Computed values

optB88-vdW//rev-vdW-DF2 run on dissociation of adsorbed Al(N(CH3)2)Cl2 into adsorbed Al(N(CH3)2)Cl and Cl on Al/Co-terminated CoAl(110) (remark: this method puts whole depositions too far uphill) finished: reaction energy E_rxn, non-interacting separate adsorbates = -0.20 eV
r2SCAN run on amorphous indium-gallium oxide (1:2 In:Ga), O atom (bonded to 1 In and 3 Ga; 3.75 Å from the defect) at an O vacancy (charge +2; the missing O was bonded to 1 In and 2 Ga; nearest metals Ga at 2.1 Å, In at 2.1 Å, Ga at 2.2 Å, Ga at 2.6 Å and Ga at 3.4 Å) (remark: such values missed their lab check; a learned potential made the glass; includes a lasting rearrangement of the glass) finished: oxygen-17 quadrupolar coupling C_Q = -2.36 MHz, quadrupolar asymmetry = 0.74
r2SCAN + Boltzmann transport with a constant mean free path run on rhombohedral Pd3Tl2S2 (No. 166), after r2SCAN structural relaxation (remark: not checked against measurements) finished: orbital magnetoresistance with the field perpendicular to the current (three-axis average, field × mean free path = 100 T nm) = 3.1 %, orbital magnetoresistance with the field perpendicular to the current (three-axis average, field × mean free path = 1000 T nm) = 92 %, three-axis-averaged longitudinal orbital magnetoresistance at Bλ = 100 T·nm = 2.0 %, three-axis-averaged longitudinal orbital magnetoresistance at Bλ = 1000 T·nm = 47 %
HSE06 run on interstitial H near the interface of monoclinic HfO2(001) on amorphous SiO2, 5.6 Å into the monoclinic HfO2 from interface 2, bonded to 1 O at charge +1, bonded to 3 Hf at charge -1 (remark: one site in one model; a metastable level; the H stays a proton, with its electrons on the stack's own atoms; this method missed its lab check) finished: (+1/0) charge transition level above the VBM of monoclinic HfO2 = 5.37 eV, (+1/0) charge-state transition energy measured downward from the bottom of the monoclinic HfO2 conduction band = 0.31 eV, Fermi level above the amorphous SiO2 VBM at which charge states +1 and 0 have equal formation energy = 5.97 eV, energy from the +1/0 transition level up to the amorphous SiO2 CBM = 1.51 eV
DD-PBE0 run on substitutional fluorine impurity (F_O) in amorphous Ga2O3, O site, first coordination shell in the undefected structure: 3 Ga at 1.81, 1.89, 1.90 Å (remark: a learned potential made the glass; not checked against measurements; one site in one model) finished: reaction energy ΔE for V_O (charge 0) + ½F2 → filled site (charge +1) with E_F at the conduction band minimum (negative if favourable) = -2.80 eV, reaction energy ΔE for V_O (charge +2) + ½F2 → filled site (charge +1) with E_F at the conduction band minimum (negative if favourable) = -6.93 eV
PBE0-D3(BJ) run on gas-phase reaction Ta(vinyl)Cl4 → TaCl4 + vinyl (remark: not checked against measurements) finished: bond dissociation energy at 298 K (as an enthalpy) = 255.8 kJ/mol, reaction entropy at 298 K and 1 bar = 171 J/(mol K)
transition-state theory on r2SCAN+rVV10 run on a single Cu adatom on Ir(111) under 3% of biaxial tension (remark: not checked against measurements; the program warned about an electronic state; only a scale, as the barrier is under 3 kT) finished: single-path hopping rate in the most favorable direction at 400 °C = 1.4e+11 s⁻¹
ωB97M-V//ωB97X-D3(BJ) run on gas-phase dissociative electron attachment e⁻ + AlCl2(OPh) → AlCl2⁻ + OPh (remark: not checked against measurements) finished: thermodynamic threshold (T = 0 K) = 1.71 eV